Computed values

cubic CuO3V [#204], -3% equibiaxial strain in (001) by SevenNet-l3i5 (machine-learned potential) => E_strained − E_unstrained 14.47 meV atom⁻¹, half-trace of the in-plane stress tensor (compression negative) -9.598 GPa
orthorhombic Be4CdS3Te2 [#44], [001]–[100] shear strain: +1.12% by PET-MAD-S 1.6 (machine-learned potential) => E_strained − E_unstrained 0.407 meV atom⁻¹, shear stress 0.567 GPa
monoclinic Al2Cu4InS4ScSe4 [#5], -2% equibiaxial strain in (100) by CHGNet 0.3.0 (machine-learned potential) => E_strained − E_unstrained 2.060 meV atom⁻¹, half-trace of the in-plane stress tensor (compression negative) -0.744 GPa
orthorhombic CF3I [#36], biaxially strained by +1.5% in the (010) plane, cell otherwise fixed by r2SCAN+D3(BJ) => E_strained − E_unstrained -0.551 meV atom⁻¹, half-trace of the in-plane stress tensor (compression negative) 0.235 GPa